First-principles data

Crystal & Symmetry & Case & Theory & Mean distance to the closest neighbouring atom [Å] & Slab thickness between the outermost nuclei [Å] & Separation of the closest pair of atoms [Å] \\
\hline
GaAl$_{4}$N$_{2}$As$_{3}$(11-20) slab & R3m & 5.5 Å film & r2SCAN & 2.132 & 4.642 & 1.804 \\
Fr$_{2}$NiCl$_{6}$(110) slab & Fm-3m & 3.6 Å film & HSE06 & 2.515 & 3.157 & 2.225 \\
ZrGe$_{2}$O$_{6}$(10-10) slab & P-31m & 12.7 Å film & HSE06 & 1.856 & 11.57 & 1.753 \\
La5Cu4Zn & P4/mmm & (110) surface, 7.6 Å film & r2SCAN & 3.052 & 5.171 & 2.914 \\
Sc$_{4}$Au$_{2}$AgGa(11-20) slab & R-3m & 11.9 Å film & r2SCAN & 2.831 & 10.05 & 2.706 \\
B8 MgTe(11-20) slab & - & 10.5 Å film & HSE06 & 2.855 & 8.918 & 2.810 \\
Nb$_{5}$Te$_{4}$(101) slab & I4/m & 3.4 Å film & r2SCAN & 2.638 & 3.703 & 2.494 \\
Ru2NiCu & P4/mmm & (110) surface, 9.0 Å film & r2SCAN & 2.501 & 7.178 & 2.460 \\
SrZnCl$_{4}$(001) slab & I4$_{1}$/a & 10.7 Å film & HSE06 & 2.405 & 9.711 & 2.277 \\
Sc$_{2}$Ag$_{3}$Ga$_{2}$(100) slab & Cmmm & 10.3 Å film & r2SCAN & 2.715 & 8.722 & 2.508 \\
PdNiF$_{6}$(11-20) slab & R-3 & 9.8 Å film & HSE06 & 1.902 & 10.73 & 1.842 \\
SrCaMgAsSb(100) slab & Cmc2$_{1}$ & 4.5 Å film & HSE06 & 2.787 & 2.449 & 2.631 \\